crystal  space group  method  result
SrSiF  C2/m  HSEsol  computed band gap 0.85 eV
tetragonal Ba$_{2}$AuInO$_{4}$  No. 123  hybrid DFT (HSE06)  computed widest gap near the Fermi level 2.905 eV; computed gap between filled and empty levels 2.905 eV